Calculated properties

According to HSE06 + SOC, holes in alpha-quartz BeF2 [P3121] (remark: The holes are so heavy that they may hop rather than move in bands, which the calculation assumes) has a Seebeck coefficient at 900 K (doping 1e+18 per cm³) of 928 μV/K, a Seebeck coefficient at 900 K (doping 1e+19 per cm³) of 730 μV/K, a Seebeck coefficient at 900 K (doping 1e+20 per cm³) of 532 μV/K and a Seebeck coefficient at 900 K (doping 1e+21 per cm³) of 333 μV/K. At the HSE06 + SOC level, holes in CdZnSi2P4 [I-4] shows a Seebeck coefficient at 900 K (doping 1e+18 per cm³) of 739 μV/K, a Seebeck coefficient at 900 K (doping 1e+19 per cm³) of 541 μV/K, a Seebeck coefficient at 900 K (doping 1e+20 per cm³) of 346 μV/K and a Seebeck coefficient at 900 K (doping 1e+21 per cm³) of 168 μV/K. According to r²SCAN + SOC, n-type carriers in AgHgSbSe2 [#11] (remark: The undoped crystal's own electrons and holes change the coefficient by 10 μV/K or more up to 10¹⁸ per cm³ at 300 K, up to 10¹⁹ at 600 K and up to 10²⁰ at 900 K, and the second set's often at heavier doping and lower temperature too. Those values hang on the gap, and on giving electrons and holes the same relaxation time. r2SCAN usually makes a gap too narrow. HSE06 gives these bands a gap of 0.33 eV) has a Seebeck coefficient at 900 K (doping 1e+18 per cm³) of -77 μV/K, a Seebeck coefficient at 900 K (doping 1e+19 per cm³) of -111 μV/K, a Seebeck coefficient at 900 K (doping 1e+20 per cm³) of -254 μV/K and a Seebeck coefficient at 900 K (doping 1e+21 per cm³) of -125 μV/K. At the HSE06 + SOC level, valence-band holes in Ba2Sn3O8 [#12] shows a Seebeck coefficient at 900 K (doping 1e+18 per cm³) of 768 μV/K, a Seebeck coefficient at 900 K (doping 1e+19 per cm³) of 570 μV/K, a Seebeck coefficient at 900 K (doping 1e+20 per cm³) of 372 μV/K and a Seebeck coefficient at 900 K (doping 1e+21 per cm³) of 181 μV/K. At the HSE06 + SOC level, valence-band holes in Ga4SiO8 [#12] (remark: The holes are so heavy that they may hop rather than move in bands, which the calculation assumes) shows a Seebeck coefficient at 900 K (doping 1e+18 per cm³) of 805 μV/K, a Seebeck coefficient at 900 K (doping 1e+19 per cm³) of 607 μV/K, a Seebeck coefficient at 900 K (doping 1e+20 per cm³) of 409 μV/K and a Seebeck coefficient at 900 K (doping 1e+21 per cm³) of 210 μV/K. According to HSE06 + SOC, n-type carriers in BaAg2ZrS4 [#23] has a Seebeck coefficient at 900 K (doping 1e+18 per cm³) of -681 μV/K, a Seebeck coefficient at 900 K (doping 1e+19 per cm³) of -483 μV/K, a Seebeck coefficient at 900 K (doping 1e+20 per cm³) of -290 μV/K and a Seebeck coefficient at 900 K (doping 1e+21 per cm³) of -127 μV/K. At the HSE06 + SOC level, valence-band holes in Cu3AsO4 [#215] shows a Seebeck coefficient at 900 K (doping 1e+18 per cm³) of -178 μV/K, a Seebeck coefficient at 900 K (doping 1e+19 per cm³) of -164 μV/K, a Seebeck coefficient at 900 K (doping 1e+20 per cm³) of 138 μV/K and a Seebeck coefficient at 900 K (doping 1e+21 per cm³) of 234 μV/K. At the HSE06 + SOC level, electrons in LiCaSb [Pnma] shows a Seebeck coefficient at 900 K (doping 1e+18 per cm³) of -658 μV/K, a Seebeck coefficient at 900 K (doping 1e+19 per cm³) of -477 μV/K, a Seebeck coefficient at 900 K (doping 1e+20 per cm³) of -283 μV/K and a Seebeck coefficient at 900 K (doping 1e+21 per cm³) of -114 μV/K. At the HSE06 + SOC level, electrons in Mg2InVN4 [Pmn21] shows a Seebeck coefficient at 900 K (doping 1e+18 per cm³) of -810 μV/K, a Seebeck coefficient at 900 K (doping 1e+19 per cm³) of -611 μV/K, a Seebeck coefficient at 900 K (doping 1e+20 per cm³) of -413 μV/K and a Seebeck coefficient at 900 K (doping 1e+21 per cm³) of -215 μV/K. At the r²SCAN + SOC level, n-type carriers in delta′-SrSiO3 [#14] shows a Seebeck coefficient at 900 K (doping 1e+18 per cm³) of -532 μV/K, a Seebeck coefficient at 900 K (doping 1e+19 per cm³) of -336 μV/K and a Seebeck coefficient at 900 K (doping 1e+20 per cm³) of -154 μV/K. At the HSE06 + SOC level, holes in Al2HfO5 [Cmcm] shows a Seebeck coefficient at 900 K (doping 1e+18 per cm³) of 787 μV/K, a Seebeck coefficient at 900 K (doping 1e+19 per cm³) of 588 μV/K, a Seebeck coefficient at 900 K (doping 1e+20 per cm³) of 392 μV/K and a Seebeck coefficient at 900 K (doping 1e+21 per cm³) of 209 μV/K. According to r²SCAN + SOC, n-type carriers in SbP3O9 [#9] has a Seebeck coefficient at 900 K (doping 1e+18 per cm³) of -718 μV/K, a Seebeck coefficient at 900 K (doping 1e+19 per cm³) of -520 μV/K, a Seebeck coefficient at 900 K (doping 1e+20 per cm³) of -322 μV/K and a Seebeck coefficient at 900 K (doping 1e+21 per cm³) of -125 μV/K. According to HSE06 + SOC, electrons in Ca2InAlS5 [Cmc21] has a Seebeck coefficient at 900 K (doping 1e+18 per cm³) of -690 μV/K, a Seebeck coefficient at 900 K (doping 1e+19 per cm³) of -492 μV/K, a Seebeck coefficient at 900 K (doping 1e+20 per cm³) of -295 μV/K and a Seebeck coefficient at 900 K (doping 1e+21 per cm³) of -116 μV/K. At the r²SCAN + SOC level, holes in M-Nb2O5 [I4/mmm] (remark: The holes are so heavy that they may hop rather than move in bands, which the calculation assumes) shows a Seebeck coefficient at 900 K (doping 1e+18 per cm³) of 829 μV/K, a Seebeck coefficient at 900 K (doping 1e+19 per cm³) of 631 μV/K, a Seebeck coefficient at 900 K (doping 1e+20 per cm³) of 432 μV/K and a Seebeck coefficient at 900 K (doping 1e+21 per cm³) of 229 μV/K. At the r²SCAN + SOC level, valence-band holes in Mg4SnGe [#166] (remark: The undoped crystal's own electrons and holes change the coefficient by 10 μV/K or more up to 10¹⁹ per cm³ at 300 K, up to 10¹⁹ at 600 K and up to 10²⁰ at 900 K, and the second set's often at heavier doping and lower temperature too. Those values, of which some even have their sign reversed, hang on the gap, and on giving electrons and holes the same relaxation time. r2SCAN usually makes a gap too narrow. HSE06 gives these bands a gap of 0.13 eV) shows a Seebeck coefficient at 900 K (doping 1e+18 per cm³) of -68 μV/K, a Seebeck coefficient at 900 K (doping 1e+19 per cm³) of -40 μV/K, a Seebeck coefficient at 900 K (doping 1e+20 per cm³) of 137 μV/K and a Seebeck coefficient at 900 K (doping 1e+21 per cm³) of 96 μV/K. According to r²SCAN + SOC, n-type carriers in Ba3Si4P6 [#11] (remark: The undoped crystal's own electrons and holes change the coefficient by 10 μV/K or more up to 10¹⁸ per cm³ at 900 K, and the second set's often at heavier doping and lower temperature too. Those values hang on the gap, and on giving electrons and holes the same relaxation time. r2SCAN usually makes a gap too narrow. HSE06 gives these bands a gap of 1.08 eV) has a Seebeck coefficient at 900 K (doping 1e+18 per cm³) of -356 μV/K, a Seebeck coefficient at 900 K (doping 1e+19 per cm³) of -395 μV/K, a Seebeck coefficient at 900 K (doping 1e+20 per cm³) of -213 μV/K and a Seebeck coefficient at 900 K (doping 1e+21 per cm³) of -62 μV/K.